First-principles data

Crystal	Space group	Functional	Remark	Result
ordered Hf0.5Ti0.5N	I4_1/amd	SevenNet-0 (machine-learned potential)	-	elastic stiffness c44 69.13 GPa; polycrystalline Poisson's ratio ν (Hill average) 0.332; longitudinal wave velocity of the polycrystalline aggregate 6.696 km s⁻¹; polycrystalline shear wave velocity 3.362 km s⁻¹; elastic-constant Debye temperature TD 508.5 K
NbTiMo2	F-43m	HSE	-	elastic stiffness c44 33.99 GPa; polycrystalline Poisson's ratio ν (Hill average) 0.390; longitudinal wave velocity of the polycrystalline aggregate 5.706 km s⁻¹; polycrystalline shear wave velocity 2.426 km s⁻¹; elastic-constant Debye temperature TD 324.0 K
zircon-type LuVO4	I41/amd	r²SCAN	-	elastic stiffness c44 49.99 GPa; maximum phonon frequency at Γ (simulation cell) 923.1 cm-1; polycrystalline Poisson's ratio ν (Hill average) 0.333; longitudinal wave velocity of the polycrystalline aggregate 6.033 km s⁻¹; polycrystalline shear wave velocity 3.016 km s⁻¹; elastic-constant Debye temperature TD 430.2 K
Sr2SiO4	I4/mmm	rigid-ion Morse (force field)	-	elastic stiffness c44 51.53 GPa; polycrystalline Poisson's ratio ν (Hill average) 0.320; longitudinal wave velocity of the polycrystalline aggregate 6.344 km s⁻¹; polycrystalline shear wave velocity 3.267 km s⁻¹; elastic-constant Debye temperature TD 469.4 K
In2Ga3AlP6	P3m1	PET-MAD-S 1.6 (machine-learned potential)	-	elastic stiffness c44 33.67 GPa; polycrystalline Poisson's ratio ν (Hill average) 0.265; HV (empirical estimate) 6.211 GPa; longitudinal wave velocity of the polycrystalline aggregate 5.614 km s⁻¹; polycrystalline shear wave velocity 3.173 km s⁻¹; elastic-constant Debye temperature TD 374.6 K
ZrTaMo2	Fm-3m	GGA-PBEsol	-	elastic stiffness c44 34.93 GPa; polycrystalline Poisson's ratio ν (Hill average) 0.390; longitudinal wave velocity of the polycrystalline aggregate 4.865 km s⁻¹; polycrystalline shear wave velocity 2.069 km s⁻¹; elastic-constant Debye temperature TD 270.5 K
Ba2AuP	Fm-3m	r²SCAN	-	elastic stiffness c44 18.61 GPa; polycrystalline Poisson's ratio ν (Hill average) 0.262; longitudinal wave velocity of the polycrystalline aggregate 3.264 km s⁻¹; polycrystalline shear wave velocity 1.853 km s⁻¹; elastic-constant Debye temperature TD 196.2 K
In2Al5As7	I-4m2	PET-OMat-S+D3(BJ) (machine-learned potential)	-	elastic stiffness c44 45.08 GPa; polycrystalline Poisson's ratio ν (Hill average) 0.282; HV (empirical estimate) 5.182 GPa; longitudinal wave velocity of the polycrystalline aggregate 5.102 km s⁻¹; polycrystalline shear wave velocity 2.811 km s⁻¹; elastic-constant Debye temperature TD 322.1 K
Ba2SrNSb	P4/mmm	GGA-PBEsol	-	elastic stiffness c44 34.29 GPa; polycrystalline Poisson's ratio ν (Hill average) 0.217; longitudinal wave velocity of the polycrystalline aggregate 3.934 km s⁻¹; polycrystalline shear wave velocity 2.364 km s⁻¹; elastic-constant Debye temperature TD 249.2 K
CdTi4SnC2	P-6m2	PET-OMat-S (machine-learned potential)	-	elastic stiffness c44 52.00 GPa; polycrystalline Poisson's ratio ν (Hill average) 0.256; longitudinal wave velocity of the polycrystalline aggregate 5.914 km s⁻¹; polycrystalline shear wave velocity 3.389 km s⁻¹; elastic-constant Debye temperature TD 453.0 K
ordered ZnS0.2Se0.8	I-4m2	Stillinger-Weber (force field)	-	elastic stiffness c44 35.41 GPa; polycrystalline Poisson's ratio ν (Hill average) 0.313; longitudinal wave velocity of the polycrystalline aggregate 4.671 km s⁻¹; polycrystalline shear wave velocity 2.435 km s⁻¹; elastic-constant Debye temperature TD 288.5 K
Ni3InAl2	P4/mmm	PET-OMat-S (machine-learned potential)	-	elastic stiffness c44 80.07 GPa; polycrystalline Poisson's ratio ν (Hill average) 0.303; longitudinal wave velocity of the polycrystalline aggregate 5.537 km s⁻¹; polycrystalline shear wave velocity 2.942 km s⁻¹; elastic-constant Debye temperature TD 414.2 K
Ba2HfS2Te2	I4/mmm	GGA-PBEsol	-	elastic stiffness c44 14.49 GPa; polycrystalline Poisson's ratio ν (Hill average) 0.277; longitudinal wave velocity of the polycrystalline aggregate 3.769 km s⁻¹; polycrystalline shear wave velocity 2.093 km s⁻¹; elastic-constant Debye temperature TD 223.2 K
Lu3MoO6	R-3	PET-OMat-S (machine-learned potential)	-	elastic stiffness c44 66.29 GPa; polycrystalline Poisson's ratio ν (Hill average) 0.314; longitudinal wave velocity of the polycrystalline aggregate 5.316 km s⁻¹; polycrystalline shear wave velocity 2.766 km s⁻¹; elastic-constant Debye temperature TD 385.9 K
AuSbO4	I-4	MACE-MPA-0 (machine-learned potential)	doubtful: it relaxed to a cell whose proportions differ from the given one's by over 8%	elastic stiffness c44 11.81 GPa; polycrystalline Poisson's ratio ν (Hill average) 0.269; longitudinal wave velocity of the polycrystalline aggregate 2.748 km s⁻¹; polycrystalline shear wave velocity 1.546 km s⁻¹; elastic-constant Debye temperature TD 200.4 K
Sc2Co3Ir	R-3m	SevenNet-l3i5 (machine-learned potential)	-	elastic stiffness c44 37.98 GPa; polycrystalline Poisson's ratio ν (Hill average) 0.366; longitudinal wave velocity of the polycrystalline aggregate 4.975 km s⁻¹; polycrystalline shear wave velocity 2.287 km s⁻¹; elastic-constant Debye temperature TD 314.5 K
WRhPtNi	I-4m2	PET-OMat-S (machine-learned potential)	-	elastic stiffness c44 139.6 GPa; polycrystalline Poisson's ratio ν (Hill average) 0.311; longitudinal wave velocity of the polycrystalline aggregate 5.092 km s⁻¹; polycrystalline shear wave velocity 2.668 km s⁻¹; elastic-constant Debye temperature TD 368.7 K
AgIn4AlTe8	P-42m	PET-OMAD-S (machine-learned potential)	-	elastic stiffness c44 21.45 GPa; polycrystalline Poisson's ratio ν (Hill average) 0.265; longitudinal wave velocity of the polycrystalline aggregate 2.842 km s⁻¹; polycrystalline shear wave velocity 1.608 km s⁻¹; elastic-constant Debye temperature TD 165.3 K
Hf2TaMoC4	I4/mmm	PET-OMat-S (machine-learned potential)	-	elastic stiffness c44 171.7 GPa; polycrystalline Poisson's ratio ν (Hill average) 0.216; longitudinal wave velocity of the polycrystalline aggregate 6.580 km s⁻¹; polycrystalline shear wave velocity 3.959 km s⁻¹; elastic-constant Debye temperature TD 576.1 K
AgIn2SbTe2	I-4m2	rVV10	-	elastic stiffness c44 17.68 GPa; polycrystalline Poisson's ratio ν (Hill average) 0.345; longitudinal wave velocity of the polycrystalline aggregate 3.165 km s⁻¹; polycrystalline shear wave velocity 1.540 km s⁻¹; elastic-constant Debye temperature TD 156.2 K
Ag5AuCu2	I4/mmm	EAM (force field)	-	elastic stiffness c44 58.39 GPa; polycrystalline Poisson's ratio ν (Hill average) 0.353; longitudinal wave velocity of the polycrystalline aggregate 3.938 km s⁻¹; polycrystalline shear wave velocity 1.879 km s⁻¹; elastic-constant Debye temperature TD 250.3 K
Be4CdZn3Te8	P3m1	PET-MAD-S 1.6 (machine-learned potential)	-	elastic stiffness c44 23.33 GPa; polycrystalline Poisson's ratio ν (Hill average) 0.265; longitudinal wave velocity of the polycrystalline aggregate 3.980 km s⁻¹; polycrystalline shear wave velocity 2.250 km s⁻¹; elastic-constant Debye temperature TD 250.3 K
CaRh2O6	P-31m	MACE-MPA-0 (machine-learned potential)	-	elastic stiffness c44 30.96 GPa; polycrystalline Poisson's ratio ν (Hill average) 0.323; longitudinal wave velocity of the polycrystalline aggregate 5.457 km s⁻¹; polycrystalline shear wave velocity 2.791 km s⁻¹; elastic-constant Debye temperature TD 393.6 K
V6Nb	R-3	MACE-MPA-0 (machine-learned potential)	-	elastic stiffness c44 53.01 GPa; polycrystalline Poisson's ratio ν (Hill average) 0.432; longitudinal wave velocity of the polycrystalline aggregate 5.382 km s⁻¹; polycrystalline shear wave velocity 1.867 km s⁻¹; elastic-constant Debye temperature TD 261.7 K
InCrO2	R-3m	HSE	-	elastic stiffness c44 49.84 GPa; maximum spin magnetic moment on a single atom 2.636 Bohr magnetons; polycrystalline Poisson's ratio ν (Hill average) 0.278; longitudinal wave velocity of the polycrystalline aggregate 6.415 km s⁻¹; polycrystalline shear wave velocity 3.559 km s⁻¹; elastic-constant Debye temperature TD 507.4 K
VAgGa	P4/nmm	PET-MAD-S 1.6 (machine-learned potential)	-	elastic stiffness c44 61.87 GPa; polycrystalline Poisson's ratio ν (Hill average) 0.307; longitudinal wave velocity of the polycrystalline aggregate 4.646 km s⁻¹; polycrystalline shear wave velocity 2.450 km s⁻¹; elastic-constant Debye temperature TD 329.3 K
KTlH2Br4	I422	PET-MAD-S 1.6 (machine-learned potential)	-	elastic stiffness c44 5.92 GPa; polycrystalline Poisson's ratio ν (Hill average) 0.289; longitudinal wave velocity of the polycrystalline aggregate 2.439 km s⁻¹; polycrystalline shear wave velocity 1.329 km s⁻¹; elastic-constant Debye temperature TD 145.3 K
BaMgAu2	R-3m	MACE-MPA-0 (machine-learned potential)	-	elastic stiffness c44 17.49 GPa; polycrystalline Poisson's ratio ν (Hill average) 0.285; longitudinal wave velocity of the polycrystalline aggregate 2.736 km s⁻¹; polycrystalline shear wave velocity 1.500 km s⁻¹; elastic-constant Debye temperature TD 164.8 K
AgBiF4	P4/mmm	PET-OMAD-S (machine-learned potential)	-	elastic stiffness c44 14.10 GPa; polycrystalline Poisson's ratio ν (Hill average) 0.364; longitudinal wave velocity of the polycrystalline aggregate 3.893 km s⁻¹; polycrystalline shear wave velocity 1.802 km s⁻¹; elastic-constant Debye temperature TD 244.7 K
TaGa2Al	I4/mmm	PET-OMat-S (machine-learned potential)	-	elastic stiffness c44 84.18 GPa; polycrystalline Poisson's ratio ν (Hill average) 0.234; longitudinal wave velocity of the polycrystalline aggregate 5.162 km s⁻¹; polycrystalline shear wave velocity 3.042 km s⁻¹; elastic-constant Debye temperature TD 399.0 K
Ta2Nb4C3	P3m1	SevenNet-0 (machine-learned potential)	-	elastic stiffness c44 44.87 GPa; polycrystalline Poisson's ratio ν (Hill average) 0.370; longitudinal wave velocity of the polycrystalline aggregate 5.597 km s⁻¹; polycrystalline shear wave velocity 2.543 km s⁻¹; elastic-constant Debye temperature TD 352.3 K
Ga2AlP2Sb	I-4m2	PET-OMat-S (machine-learned potential)	-	elastic stiffness c44 47.34 GPa; polycrystalline Poisson's ratio ν (Hill average) 0.256; HV (empirical estimate) 5.652 GPa; longitudinal wave velocity of the polycrystalline aggregate 5.277 km s⁻¹; polycrystalline shear wave velocity 3.022 km s⁻¹; elastic-constant Debye temperature TD 348.2 K